Formula & Symmetry & Theory & Remark & Energy of mixing ΔE_mix (reference states: CsCuCdSe₂ and CsCuCdS₂, both in space group Cmme) [meV/atom] \\
\hline
CsCuCdSeS & C2/m, monoclinic & DFT-PBEsol & doubtful: the cell and its end members may not have kept one structure & 2.991 \\
Cs2Cu2Cd2SeS3 & Cm & r2SCAN+rVV10 & doubtful: the cell and its end members may not have kept one structure & 1.688 \\